DFT results

1. La3MgIn3 (C2/m): DFT-r2SCAN ρλ along the worst axis 76.9 ×10⁻¹⁶ Ω m², transport spin polarisation 3 %
2. Ca2RhCuGa (Imm2): DFT-r2SCAN electronic DOS at the Fermi energy 0.46 per eV per atom
3. Cu7Ag (Cmmm): DFT-r2SCAN imaginary part of the dielectric constant due to interband transitions at 3 eV 6.5, imaginary part of the dielectric constant due to interband transitions at 5 eV 6.4
4. LaAm4N5 (I4/m): DFT-HSE06 calculated bandgap energy 0.00 eV
5. C9H11Cu2N15 (P-1): r2SCAN+rVV10 shifted to the HSE06 gap n(0) 1.82, optical dielectric constant 3.30, index of refraction n for 589 nm light 1.87, optical birefringence (λ → ∞) 0.320, birefringence Δn at 589 nm 0.361, Abbe's number 17
6. DyErO2Br2 (P4mm): DFT-HSE06 (remark: 4f levels left out) calculated bandgap energy 5.56 eV
7. Y2PdSi (Amm2): DFT-r2SCAN enthalpy of formation -0.90 eV atom⁻¹
8. Hf3Rh2PdGaAl2 (Amm2): DFT-r2SCAN C11 168 GPa, C12 150 GPa, C13 145 GPa, C22 249 GPa, C23 118 GPa, C33 252 GPa
9. KReO4 (I41/a): DFT-HSE06 calculated bandgap energy 5.67 eV
10. ZrPd7Sn2 (I4/mmm): DFT-r2SCAN average imaginary part of the interband relative permittivity (800–2500 nm) 24
11. WO(SO4)2 (P21/c): r2SCAN+rVV10 bulk elastic modulus 18 GPa
12. ordered YPd2In0.5Al0.5 (P-3m1): DFT-r2SCAN imaginary part of the dielectric constant due to interband transitions at 3 eV 8.7, imaginary part of the dielectric constant due to interband transitions at 5 eV 7.1
13. K2PuF6 (Immm): DFT-r2SCAN magnetic moment per atom 0.44 μ_B/atom
14. TlBiBr4 (C2/c): r2SCAN+rVV10 first-neighbor distance r(Bi–Br) 2.78 Å, first-neighbor distance r(Tl–Br) 3.27 Å
15. NbIrZn2 (Pmmn): DFT-r2SCAN CIE L* 79, a* 2, colour coordinate b* 6, CIELAB chroma 6
16. YMgIrPd (F-43m): DFT-r2SCAN N(E_F) including spin-orbit coupling 0.24 per eV per atom